Relaxed structures from a DFT study of Mo substituting for Ru at the coincidence interface of RuAl(110) with Ta-terminated WC-type TaN(0001)

They can include metastable forms and reference structures, such as a clean host or a free molecule. Learned potentials proposed many of the starting structures, and made any amorphous part.

A periodic cell (Al72MoN60Ru71Ta80), relaxed in r2SCAN with the first 64 atoms held:
284
Lattice="5.9655 8.4365 0 -11.931 8.4365 0 0.6049 -0.4314 24.0188" pbc="T T T"
Ru -0.198 3.877 0.05
Ru 2.674 3.873 0.046
Ru -9.371 7.977 0.029
Ru 2.785 8.096 0.05
Ru 5.657 8.091 0.046
Ru -6.388 12.195 0.029
Ru -3.021 3.96 0.136
Ru -6.536 7.944 0.085
Ru -0.039 8.178 0.136
Ru -3.553 12.163 0.085
Al -7.869 5.762 0.229
Al -4.887 9.981 0.229
Al 1.196 1.733 0.281
Al -4.742 5.963 0.293
Al 4.179 5.951 0.281
Al -1.648 6.105 0.28
Al -1.759 10.181 0.293
Al 1.334 10.323 0.28
Al -1.744 1.773 0.514
Al 1.239 5.992 0.514
Al -7.832 10.123 0.498
Al -4.849 14.341 0.498
N -7.121 5.087 20.329
N -4.138 9.305 20.329
N 0.288 2.91 20.411
N 2.993 4.179 20.408
N -2.124 4.574 20.388
N 0.577 5.854 20.417
N -4.454 6.329 20.361
N -9.497 6.762 20.38
N 3.271 7.128 20.411
N -1.829 7.568 20.38
N -6.803 8.029 20.374
N 5.976 8.397 20.408
N 0.858 8.792 20.388
N -9.223 9.69 20.395
N 3.56 10.072 20.417
N -1.472 10.547 20.361
N -6.514 10.981 20.38
N 1.154 11.786 20.38
N -3.82 12.247 20.374
N -6.24 13.908 20.395
Ta -5.48 4.962 21.841
Ta -7.744 6.663 21.811
Ta -5.074 7.925 21.828
Ta -2.498 9.18 21.841
Ta -4.761 10.881 21.811
Ta -2.091 12.143 21.828
Ta -0.699 1.495 21.908
Ta 2.005 2.802 21.868
Ta -3.192 3.158 21.86
Ta -0.463 4.375 21.855
Ta 2.284 5.713 21.908
Ta -2.798 6.119 21.855
Ta 4.987 7.02 21.868
Ta -0.21 7.376 21.86
Ta -10.173 8.265 21.854
Ta 2.52 8.593 21.855
Ta -7.499 9.578 21.879
Ta 0.185 10.337 21.855
Ta -7.19 12.484 21.854
Ta -4.517 13.796 21.879
Ru -2.602 7.623 24.012
Ru 0.381 11.841 24.012
Al -4.738 3.885 2.289
Ru -6.281 5.936 2.278
Ru -3.241 5.977 2.316
Al -10.757 8.021 2.331
Al -4.774 8.026 2.267
Al -1.755 8.103 2.288
Ru -6.262 10.121 2.334
Ru -3.299 10.155 2.28
Ru -0.258 10.195 2.318
Al -7.773 12.239 2.332
Al -1.791 12.244 2.267
Ru -3.28 14.339 2.332
Ru -0.244 1.744 2.41
Al -1.718 3.867 2.389
Al 1.21 3.883 2.355
Ru -0.286 5.994 2.383
Ru 2.739 5.961 2.409
Al -7.815 8.034 2.36
Al 1.264 8.085 2.389
Al 4.193 8.101 2.354
Ru -9.309 10.168 2.389
Ru 2.695 10.211 2.384
Al -4.834 12.252 2.36
Ru -6.327 14.385 2.387
Al -7.749 5.937 4.436
Al -4.766 5.95 4.423
Ru -6.251 8.044 4.408
Ru -9.263 8.052 4.43
Ru -3.269 8.059 4.41
Al -4.765 10.156 4.447
Al -1.783 10.169 4.429
Ru -6.28 12.267 4.432
Ru -3.269 12.261 4.406
Ru -0.286 12.276 4.41
Al -4.775 14.373 4.45
Al 1.193 1.747 4.537
Al -1.776 1.753 4.513
Ru -3.266 3.858 4.451
Ru -0.286 3.865 4.481
Ru 2.692 3.851 4.458
Al -1.774 5.969 4.491
Al 1.207 5.972 4.511
Al 4.177 5.964 4.534
Ru -0.284 8.079 4.452
Ru 2.697 8.084 4.479
Ru 5.675 8.069 4.457
Al -7.753 10.155 4.459
Al 1.204 10.187 4.501
Al -4.763 3.837 6.549
Ru -6.267 5.937 6.533
Al -10.723 8.081 6.546
Al -7.752 8.051 6.481
Al -4.769 8.05 6.528
Al -1.782 8.055 6.549
Ru -3.278 10.153 6.549
Al -4.77 12.267 6.481
Al -1.781 12.266 6.527
Ru -3.285 14.378 6.541
Ru -0.296 1.761 6.619
Al -1.788 3.859 6.608
Al 1.201 3.864 6.571
Ru -3.273 5.947 6.567
Ru -0.286 5.967 6.622
Ru 2.689 5.978 6.616
Al 1.198 8.078 6.604
Al 4.186 8.082 6.566
Ru -9.219 10.187 6.58
Ru -6.261 10.161 6.562
Ru -0.297 10.167 6.588
Ru 2.697 10.187 6.628
Al -7.739 12.298 6.551
Ru -6.235 14.404 6.577
Al -7.784 5.914 8.608
Al -4.819 5.949 8.575
Ru -9.185 8.071 8.621
Ru -6.333 8.055 8.634
Al -1.843 10.142 8.635
Ru -6.197 12.289 8.628
Ru -3.334 12.271 8.609
Al 1.265 1.769 8.661
Ru -0.266 3.886 8.732
Ru 2.7 3.892 8.669
Al -1.803 5.926 8.745
Al 4.255 5.981 8.659
Ru -3.277 8.015 8.672
Ru -0.317 8.047 8.741
Ru 2.729 8.096 8.726
Ru 5.686 8.106 8.664
Al -4.778 10.136 8.66
Al 1.19 10.135 8.745
Al -7.728 10.223 8.685
Ru -0.281 12.249 8.698
Al -4.739 14.432 8.679
Al -1.761 1.788 8.763
Ru -3.306 3.85 8.755
Al 1.228 6.002 8.757
Al -10.681 8.122 10.524
Al -4.841 8.099 10.508
Al -1.886 12.155 10.506
Al -7.695 12.34 10.527
Al -7.782 8.142 10.746
Al 1.227 8.075 10.74
Al -4.741 12.296 10.741
Al -4.859 3.572 10.816
Al -1.778 3.88 10.752
Al 1.343 4.01 10.771
Al -1.912 7.852 10.789
Al 4.344 8.215 10.766
Ru -0.042 1.874 10.915
Ru -3.662 5.856 10.911
Ru 2.96 6.087 10.92
Ru -0.564 10.026 10.929
Mo -6.378 5.865 10.965
Ru -0.202 5.952 11.041
Ru -3.392 10.093 10.987
Ru 2.777 10.15 11.046
Ru -9.15 10.237 10.986
Ru -6.266 10.233 10.987
Ru -6.132 14.429 10.981
Ru -3.225 14.436 10.955
Ta -10.248 8.257 13.145
Ta -2.126 12.114 13.149
Ta -0.802 1.468 13.211
Ta 1.92 2.698 13.213
Ta -3.092 3.249 13.217
Ta -0.416 4.424 13.206
Ta 2.177 5.686 13.209
Ta -2.704 6.21 13.189
Ta -7.777 6.592 13.211
Ta 4.91 6.91 13.209
Ta -0.113 7.476 13.208
Ta -5.114 7.883 13.153
Ta 2.573 8.633 13.206
Ta -2.378 9.181 13.219
Ta -7.54 9.577 13.184
Ta 0.295 10.43 13.214
Ta -4.797 10.819 13.18
Ta -7.259 12.476 13.151
Ta -4.542 13.782 13.177
Ta -5.391 4.94 13.254
N -6.827 8.018 14.644
N -4.13 9.296 14.643
N -9.253 9.672 14.649
N -6.547 10.942 14.639
N -3.849 12.232 14.641
N -6.269 13.887 14.647
N -3.567 15.161 14.641
N 0.259 2.882 14.681
N -4.735 3.372 14.722
N 2.963 4.171 14.653
N -2.072 4.623 14.691
N -7.114 5.077 14.665
N 0.554 5.866 14.682
N -4.421 6.34 14.652
N 3.245 7.098 14.68
N -1.758 7.599 14.701
N 5.947 8.387 14.652
N 0.911 8.838 14.692
N 3.539 10.083 14.686
N -1.435 10.553 14.659
Ta -0.706 1.5 16.099
Ta 1.981 2.776 16.089
Ta -3.071 3.212 16.105
Ta -0.401 4.459 16.101
Ta -5.443 4.921 16.096
Ta 2.276 5.719 16.098
Ta -2.763 6.178 16.088
Ta -7.837 6.61 16.075
Ta 4.964 6.993 16.087
Ta -0.091 7.43 16.1
Ta -5.144 7.881 16.058
Ta -10.242 8.267 16.063
Ta 2.583 8.676 16.101
Ta -2.462 9.14 16.083
Ta -7.546 9.548 16.072
Ta 0.22 10.394 16.097
Ta -4.853 10.827 16.065
Ta -2.163 12.095 16.06
Ta -7.259 12.485 16.063
Ta -4.564 13.765 16.07
N 0.294 2.91 17.542
N 2.986 4.186 17.533
N -2.085 4.612 17.538
N -7.141 5.06 17.509
N 0.596 5.866 17.543
N -4.456 6.327 17.516
N 3.277 7.127 17.541
N -1.781 7.575 17.529
N -6.838 8.019 17.509
N 5.969 8.403 17.533
N 0.898 8.827 17.538
N -4.159 9.279 17.504
N -9.237 9.677 17.522
N 3.58 10.083 17.544
N -1.476 10.544 17.517
N -6.552 10.957 17.512
N 1.203 11.793 17.535
N -3.856 12.236 17.507
N -6.253 13.895 17.521
N -3.57 15.175 17.513
Ta -7.831 6.616 18.942
Ta -5.144 7.881 18.943
Ta -4.848 10.834 18.94
Ta -2.162 12.098 18.944
Ta -0.701 1.505 18.996
Ta 1.992 2.781 18.976
Ta -3.088 3.193 18.979
Ta -0.406 4.459 18.983
Ta -5.451 4.918 18.956
Ta 2.281 5.723 18.996
Ta -2.78 6.161 18.965
Ta 4.975 6.999 18.976
Ta -0.106 7.411 18.977
Ta -10.229 8.283 18.965
Ta 2.577 8.677 18.983
Ta -2.469 9.136 18.953
Ta -7.534 9.562 18.969
Ta 0.203 10.379 18.968
Ta -7.246 12.502 18.964
Ta -4.552 13.78 18.968

A periodic cell (Al72MoN60Ru71Ta80), relaxed in r2SCAN with the first 64 atoms held:
284
Lattice="5.9655 8.4365 0 -11.931 8.4365 0 0.6049 -0.4314 24.0188" pbc="T T T"
Ru -0.198 3.877 0.05
Ru 2.674 3.873 0.046
Ru -9.371 7.977 0.029
Ru 2.785 8.096 0.05
Ru 5.657 8.091 0.046
Ru -6.388 12.195 0.029
Ru -3.021 3.96 0.136
Ru -6.536 7.944 0.085
Ru -0.039 8.178 0.136
Ru -3.553 12.163 0.085
Al -7.869 5.762 0.229
Al -4.887 9.981 0.229
Al 1.196 1.733 0.281
Al -4.742 5.963 0.293
Al 4.179 5.951 0.281
Al -1.648 6.105 0.28
Al -1.759 10.181 0.293
Al 1.334 10.323 0.28
Al -1.744 1.773 0.514
Al 1.239 5.992 0.514
Al -7.832 10.123 0.498
Al -4.849 14.341 0.498
N -7.121 5.087 20.329
N -4.138 9.305 20.329
N 0.288 2.91 20.411
N 2.993 4.179 20.408
N -2.124 4.574 20.388
N 0.577 5.854 20.417
N -4.454 6.329 20.361
N -9.497 6.762 20.38
N 3.271 7.128 20.411
N -1.829 7.568 20.38
N -6.803 8.029 20.374
N 5.976 8.397 20.408
N 0.858 8.792 20.388
N -9.223 9.69 20.395
N 3.56 10.072 20.417
N -1.472 10.547 20.361
N -6.514 10.981 20.38
N 1.154 11.786 20.38
N -3.82 12.247 20.374
N -6.24 13.908 20.395
Ta -5.48 4.962 21.841
Ta -7.744 6.663 21.811
Ta -5.074 7.925 21.828
Ta -2.498 9.18 21.841
Ta -4.761 10.881 21.811
Ta -2.091 12.143 21.828
Ta -0.699 1.495 21.908
Ta 2.005 2.802 21.868
Ta -3.192 3.158 21.86
Ta -0.463 4.375 21.855
Ta 2.284 5.713 21.908
Ta -2.798 6.119 21.855
Ta 4.987 7.02 21.868
Ta -0.21 7.376 21.86
Ta -10.173 8.265 21.854
Ta 2.52 8.593 21.855
Ta -7.499 9.578 21.879
Ta 0.185 10.337 21.855
Ta -7.19 12.484 21.854
Ta -4.517 13.796 21.879
Ru -2.602 7.623 24.012
Ru 0.381 11.841 24.012
Al -4.738 3.883 2.289
Ru -6.28 5.935 2.28
Ru -3.242 5.975 2.317
Al -10.756 8.02 2.33
Al -4.773 8.025 2.268
Al -1.756 8.102 2.289
Ru -6.263 10.119 2.334
Ru -3.298 10.154 2.282
Ru -0.259 10.193 2.318
Al -7.773 12.238 2.331
Al -1.79 12.243 2.268
Ru -3.281 14.338 2.332
Ru -0.244 1.742 2.409
Al -1.72 3.865 2.39
Al 1.211 3.882 2.355
Ru -0.287 5.991 2.384
Ru 2.74 5.961 2.408
Al -7.816 8.032 2.36
Al 1.263 8.083 2.39
Al 4.193 8.1 2.355
Ru -9.308 10.166 2.389
Ru 2.695 10.209 2.385
Al -4.834 12.251 2.359
Ru -6.326 14.384 2.389
Al -7.756 5.935 4.436
Al -4.762 5.947 4.428
Ru -9.265 8.05 4.431
Ru -6.252 8.04 4.407
Ru -3.269 8.055 4.413
Al -4.767 10.151 4.446
Al -1.781 10.165 4.429
Ru -6.278 12.266 4.432
Ru -3.269 12.257 4.406
Ru -0.287 12.276 4.411
Al 1.19 1.744 4.535
Al -1.773 1.751 4.512
Ru 2.694 3.846 4.457
Ru -3.268 3.854 4.455
Ru -0.286 3.865 4.479
Al -1.781 5.965 4.498
Al 1.214 5.969 4.505
Al 4.174 5.962 4.535
Ru -0.285 8.074 4.452
Ru 2.697 8.085 4.48
Ru 5.676 8.064 4.457
Al -7.75 10.152 4.457
Al 1.2 10.185 4.503
Al -4.769 14.37 4.457
Ru -6.277 5.935 6.531
Al -4.764 8.045 6.527
Al -7.756 8.052 6.479
Ru -3.282 10.148 6.549
Al -7.738 12.294 6.55
Al -4.768 12.266 6.483
Al -1.788 12.262 6.523
Ru -0.297 1.755 6.62
Al -4.761 3.833 6.555
Al -1.788 3.858 6.61
Al 1.206 3.857 6.564
Ru -3.276 5.938 6.586
Ru -0.275 5.964 6.612
Ru 2.689 5.975 6.618
Al -1.782 8.048 6.555
Al -10.723 8.075 6.551
Al 1.196 8.079 6.603
Al 4.187 8.078 6.567
Ru -9.218 10.181 6.576
Ru -6.26 10.158 6.559
Ru -0.301 10.163 6.589
Ru 2.699 10.189 6.628
Ru -6.234 14.4 6.578
Ru -3.278 14.377 6.556
Al -4.868 5.951 8.576
Ru -9.182 8.058 8.627
Ru -6.33 8.06 8.611
Al -1.86 10.144 8.64
Ru -6.201 12.28 8.628
Ru -3.333 12.272 8.615
Al 1.272 1.753 8.659
Ru -0.254 3.87 8.714
Ru 2.699 3.884 8.665
Al -7.762 5.906 8.666
Al -1.748 5.936 8.713
Al 4.253 5.974 8.661
Ru -3.277 8.003 8.695
Ru -0.311 8.065 8.746
Ru 2.724 8.094 8.721
Ru 5.68 8.1 8.669
Al -4.776 10.133 8.662
Al 1.196 10.141 8.742
Al -7.733 10.212 8.684
Ru -0.291 12.226 8.667
Al -4.745 14.425 8.682
Al -1.766 1.787 8.762
Ru -3.308 3.881 8.82
Al 1.224 6 8.76
Al -10.679 8.096 10.526
Al -4.878 8.095 10.511
Al -1.868 12.234 10.508
Al -7.705 12.327 10.527
Al -7.738 8.062 10.748
Al 1.231 8.078 10.746
Al -4.751 12.283 10.738
Al -4.982 3.549 10.832
Al -1.69 3.816 10.756
Al 1.336 3.996 10.766
Al -1.895 7.862 10.799
Al 4.317 8.213 10.768
Ru -0.027 1.838 10.911
Mo -3.619 5.796 10.889
Ru 2.946 6.074 10.912
Ru -0.595 10.035 10.932
Ru -6.349 5.849 10.976
Ru -0.206 5.952 11.047
Ru -3.397 10.102 10.982
Ru -9.141 10.204 10.991
Ru -6.273 10.216 10.98
Ru 2.763 10.165 11.046
Ru -6.152 14.42 10.989
Ru -3.273 14.423 10.97
Ta -5.116 7.891 13.147
Ta -2.128 12.11 13.146
Ta -0.804 1.469 13.209
Ta 1.924 2.693 13.21
Ta -3.093 3.257 13.212
Ta -0.412 4.418 13.21
Ta -5.359 4.968 13.236
Ta 2.178 5.686 13.21
Ta -2.703 6.217 13.226
Ta -7.778 6.593 13.185
Ta 4.906 6.909 13.208
Ta -0.106 7.485 13.212
Ta -10.244 8.254 13.151
Ta 2.57 8.639 13.209
Ta -2.382 9.185 13.219
Ta -7.541 9.558 13.181
Ta 0.29 10.421 13.218
Ta -4.804 10.812 13.179
Ta -7.263 12.473 13.15
Ta -4.554 13.78 13.176
N -6.837 8.014 14.643
N 5.947 8.387 14.65
N -4.13 9.296 14.649
N -9.255 9.667 14.649
N -6.551 10.939 14.638
N -3.851 12.232 14.638
N -6.272 13.886 14.646
N -3.566 15.157 14.638
N 0.261 2.882 14.681
N -4.734 3.383 14.71
N 2.963 4.168 14.651
N -2.069 4.616 14.693
N -7.112 5.079 14.653
N 0.555 5.867 14.683
N -4.426 6.337 14.662
N 3.244 7.098 14.681
N -1.748 7.616 14.711
N 0.915 8.839 14.699
N 3.539 10.083 14.684
N -1.436 10.555 14.655
Ta -0.706 1.5 16.098
Ta 1.98 2.774 16.088
Ta -3.072 3.212 16.104
Ta -0.4 4.459 16.102
Ta -5.445 4.923 16.091
Ta 2.277 5.718 16.099
Ta -2.761 6.18 16.095
Ta -7.838 6.608 16.066
Ta 4.963 6.992 16.087
Ta -0.089 7.431 16.104
Ta -5.146 7.88 16.058
Ta -10.243 8.264 16.063
Ta 2.584 8.677 16.103
Ta -2.462 9.143 16.085
Ta -7.548 9.546 16.071
Ta 0.221 10.398 16.097
Ta -4.854 10.826 16.064
Ta -2.162 12.098 16.055
Ta -7.26 12.483 16.062
Ta -4.565 13.763 16.069
N 0.294 2.909 17.542
N 2.986 4.185 17.533
N -2.085 4.612 17.538
N -7.143 5.06 17.506
N 0.597 5.866 17.544
N -4.457 6.328 17.517
N 3.277 7.127 17.542
N -1.78 7.577 17.532
N -6.839 8.018 17.507
N 5.968 8.403 17.533
N 0.898 8.829 17.54
N -4.16 9.279 17.505
N -9.237 9.676 17.522
N 3.58 10.084 17.544
N -1.476 10.546 17.516
N -6.552 10.956 17.511
N 1.203 11.795 17.534
N -3.856 12.235 17.506
N -6.254 13.894 17.521
N -3.57 15.174 17.511
Ta -7.832 6.616 18.94
Ta -5.145 7.881 18.943
Ta -4.849 10.834 18.939
Ta -2.162 12.099 18.943
Ta -0.701 1.505 18.996
Ta 1.992 2.781 18.976
Ta -3.088 3.193 18.978
Ta -0.405 4.459 18.983
Ta -5.451 4.918 18.955
Ta 2.281 5.723 18.996
Ta -2.78 6.161 18.967
Ta 4.975 6.999 18.976
Ta -0.106 7.412 18.978
Ta -10.229 8.283 18.964
Ta 2.577 8.677 18.983
Ta -2.469 9.137 18.954
Ta -7.535 9.562 18.968
Ta 0.203 10.379 18.967
Ta -7.246 12.501 18.964
Ta -4.552 13.78 18.968

A periodic cell (Al72MoN60Ru71Ta80), relaxed in r2SCAN with the first 64 atoms held:
284
Lattice="5.9655 8.4365 0 -11.931 8.4365 0 0.6049 -0.4314 24.0188" pbc="T T T"
Ru -0.198 3.877 0.05
Ru 2.674 3.873 0.046
Ru -9.371 7.977 0.029
Ru 2.785 8.096 0.05
Ru 5.657 8.091 0.046
Ru -6.388 12.195 0.029
Ru -3.021 3.96 0.136
Ru -6.536 7.944 0.085
Ru -0.039 8.178 0.136
Ru -3.553 12.163 0.085
Al -7.869 5.762 0.229
Al -4.887 9.981 0.229
Al 1.196 1.733 0.281
Al -4.742 5.963 0.293
Al 4.179 5.951 0.281
Al -1.648 6.105 0.28
Al -1.759 10.181 0.293
Al 1.334 10.323 0.28
Al -1.744 1.773 0.514
Al 1.239 5.992 0.514
Al -7.832 10.123 0.498
Al -4.849 14.341 0.498
N -7.121 5.087 20.329
N -4.138 9.305 20.329
N 0.288 2.91 20.411
N 2.993 4.179 20.408
N -2.124 4.574 20.388
N 0.577 5.854 20.417
N -4.454 6.329 20.361
N -9.497 6.762 20.38
N 3.271 7.128 20.411
N -1.829 7.568 20.38
N -6.803 8.029 20.374
N 5.976 8.397 20.408
N 0.858 8.792 20.388
N -9.223 9.69 20.395
N 3.56 10.072 20.417
N -1.472 10.547 20.361
N -6.514 10.981 20.38
N 1.154 11.786 20.38
N -3.82 12.247 20.374
N -6.24 13.908 20.395
Ta -5.48 4.962 21.841
Ta -7.744 6.663 21.811
Ta -5.074 7.925 21.828
Ta -2.498 9.18 21.841
Ta -4.761 10.881 21.811
Ta -2.091 12.143 21.828
Ta -0.699 1.495 21.908
Ta 2.005 2.802 21.868
Ta -3.192 3.158 21.86
Ta -0.463 4.375 21.855
Ta 2.284 5.713 21.908
Ta -2.798 6.119 21.855
Ta 4.987 7.02 21.868
Ta -0.21 7.376 21.86
Ta -10.173 8.265 21.854
Ta 2.52 8.593 21.855
Ta -7.499 9.578 21.879
Ta 0.185 10.337 21.855
Ta -7.19 12.484 21.854
Ta -4.517 13.796 21.879
Ru -2.602 7.623 24.012
Ru 0.381 11.841 24.012
Al -4.741 3.882 2.29
Ru -6.285 5.932 2.279
Ru -3.243 5.973 2.317
Al -10.758 8.018 2.332
Al -4.777 8.023 2.267
Al -1.757 8.1 2.289
Ru -6.265 10.118 2.335
Ru -3.3 10.151 2.28
Ru -0.261 10.192 2.32
Al -7.775 12.238 2.333
Al -1.795 12.242 2.268
Ru -3.282 14.336 2.334
Ru -0.246 1.74 2.411
Al -1.721 3.863 2.391
Al 1.208 3.881 2.358
Ru -0.289 5.99 2.384
Ru 2.736 5.959 2.409
Al -7.821 8.031 2.358
Al 1.26 8.082 2.392
Al 4.191 8.098 2.357
Ru -9.311 10.165 2.389
Ru 2.693 10.209 2.385
Al -4.835 12.25 2.36
Ru -6.326 14.383 2.387
Al -7.753 5.933 4.443
Al -4.78 5.944 4.419
Ru -9.267 8.047 4.433
Ru -6.259 8.042 4.404
Ru -3.275 8.052 4.409
Al -4.767 10.151 4.445
Al -1.79 10.16 4.431
Ru -6.28 12.263 4.433
Ru -3.271 12.257 4.409
Ru -0.294 12.267 4.412
Al -1.779 1.75 4.515
Al 1.19 1.747 4.538
Ru 2.69 3.847 4.459
Ru -3.273 3.853 4.453
Ru -0.292 3.862 4.485
Al -1.783 5.963 4.499
Al 1.201 5.967 4.51
Al 4.182 5.961 4.526
Ru -0.29 8.072 4.456
Ru 2.693 8.08 4.481
Ru 5.675 8.069 4.46
Al -7.76 10.153 4.459
Al 1.198 10.179 4.504
Al -4.772 14.37 4.458
Al -4.777 3.819 6.549
Ru -6.276 5.926 6.548
Al -7.758 8.048 6.482
Al -4.785 8.043 6.512
Al -7.742 12.291 6.549
Al -4.769 12.266 6.486
Al -1.793 12.256 6.527
Ru -0.298 1.766 6.625
Al -1.792 3.857 6.614
Al 1.195 3.864 6.579
Ru -3.308 5.937 6.564
Ru -0.292 5.961 6.623
Ru 2.698 5.973 6.598
Al -1.786 8.037 6.556
Al -10.729 8.076 6.553
Al 1.187 8.065 6.612
Al 4.187 8.08 6.567
Ru -3.287 10.146 6.552
Ru -0.311 10.143 6.593
Ru -9.225 10.181 6.584
Ru -6.265 10.158 6.557
Ru 2.69 10.177 6.628
Ru -6.236 14.399 6.578
Ru -3.28 14.374 6.56
Al -4.851 5.915 8.638
Ru -6.332 8.043 8.613
Ru -3.314 8.021 8.644
Ru -9.193 8.06 8.626
Al -1.853 10.124 8.649
Ru -6.208 12.279 8.624
Ru -3.341 12.259 8.625
Al 1.254 1.764 8.665
Ru -3.321 3.815 8.742
Ru 2.703 3.87 8.667
Al -7.773 5.9 8.67
Al -1.885 5.915 8.688
Al 1.291 5.994 8.706
Al 4.247 5.975 8.655
Ru 2.723 8.106 8.72
Ru 5.675 8.101 8.672
Al -4.795 10.13 8.667
Al 1.16 10.12 8.748
Al -7.728 10.2 8.685
Ru -0.306 12.219 8.667
Al -4.747 14.421 8.684
Al -1.748 1.792 8.763
Ru -0.268 3.926 8.78
Ru -0.331 7.983 8.81
Al -4.874 8.013 10.502
Al -10.688 8.11 10.53
Al -1.863 12.214 10.514
Al -7.695 12.322 10.528
Al -7.748 8.058 10.739
Al -4.77 12.284 10.74
Al -4.911 3.645 10.791
Al -1.816 3.841 10.77
Al 1.383 3.99 10.781
Al -2.049 7.922 10.781
Al 1.28 8.113 10.765
Al 4.319 8.228 10.772
Ru -0.036 1.866 10.918
Ru -3.588 5.839 10.933
Ru 2.96 6.078 10.918
Ru -0.572 10.035 10.935
Ru -6.408 5.857 10.984
Mo -0.295 5.996 11.017
Ru -3.415 10.088 10.987
Ru -9.14 10.202 10.988
Ru -6.27 10.198 10.979
Ru 2.751 10.174 11.035
Ru -6.155 14.427 10.987
Ru -3.291 14.415 10.981
Ta -5.101 7.897 13.142
Ta -0.8 1.463 13.213
Ta 1.931 2.685 13.216
Ta -3.102 3.261 13.22
Ta -0.385 4.411 13.201
Ta -5.36 4.972 13.224
Ta 2.169 5.69 13.207
Ta -2.678 6.221 13.194
Ta -7.785 6.587 13.181
Ta 4.913 6.913 13.209
Ta -0.078 7.483 13.211
Ta -10.244 8.253 13.152
Ta 2.582 8.651 13.218
Ta -2.377 9.206 13.23
Ta -7.537 9.561 13.177
Ta 0.311 10.452 13.213
Ta -4.804 10.809 13.185
Ta -2.128 12.112 13.15
Ta -7.26 12.472 13.15
Ta -4.557 13.781 13.178
N -7.107 5.082 14.648
N -4.408 6.341 14.646
N -6.829 8.014 14.636
N -4.121 9.301 14.648
N -6.547 10.939 14.639
N -3.85 12.234 14.641
N -6.27 13.886 14.648
N -3.564 15.158 14.639
N 0.265 2.874 14.684
N -4.734 3.393 14.715
N 2.967 4.169 14.651
N -2.067 4.632 14.684
N 0.564 5.868 14.69
N 3.248 7.101 14.68
N -1.752 7.606 14.702
N 5.95 8.387 14.656
N 0.921 8.857 14.694
N -9.251 9.665 14.651
N 3.543 10.089 14.687
N -1.429 10.561 14.658
Ta -0.703 1.501 16.101
Ta 1.983 2.775 16.089
Ta -3.067 3.218 16.104
Ta -0.397 4.461 16.099
Ta -5.441 4.928 16.087
Ta 2.279 5.72 16.099
Ta -2.758 6.183 16.09
Ta -7.834 6.61 16.064
Ta 4.965 6.993 16.088
Ta -0.087 7.435 16.102
Ta -5.141 7.881 16.052
Ta -10.24 8.265 16.065
Ta 2.586 8.68 16.104
Ta -2.458 9.144 16.087
Ta -7.544 9.545 16.07
Ta 0.224 10.403 16.097
Ta -4.851 10.828 16.066
Ta -2.159 12.101 16.057
Ta -7.259 12.483 16.063
Ta -4.563 13.764 16.07
N 0.296 2.91 17.542
N -4.76 3.362 17.533
N 2.987 4.186 17.533
N -2.082 4.614 17.537
N -7.14 5.062 17.504
N 0.597 5.868 17.543
N -4.455 6.331 17.513
N -9.533 6.738 17.512
N 3.278 7.128 17.542
N -1.777 7.579 17.53
N -6.836 8.018 17.505
N 5.97 8.403 17.534
N 0.9 8.831 17.539
N -4.157 9.28 17.503
N -9.235 9.677 17.522
N 3.581 10.086 17.545
N -1.473 10.548 17.516
N -6.551 10.956 17.511
N -3.854 12.236 17.506
N -6.253 13.895 17.522
Ta -7.83 6.616 18.94
Ta -5.144 7.881 18.942
Ta -4.848 10.834 18.94
Ta -2.161 12.1 18.943
Ta -0.7 1.506 18.997
Ta 1.993 2.782 18.976
Ta -3.087 3.195 18.978
Ta -0.404 4.46 18.982
Ta -5.45 4.92 18.954
Ta 2.282 5.724 18.996
Ta -2.779 6.163 18.965
Ta 4.975 7 18.976
Ta -0.105 7.413 18.977
Ta -10.228 8.283 18.965
Ta 2.578 8.678 18.984
Ta -2.468 9.137 18.954
Ta -7.533 9.562 18.968
Ta 0.204 10.381 18.967
Ta -7.245 12.501 18.964
Ta -4.551 13.78 18.968
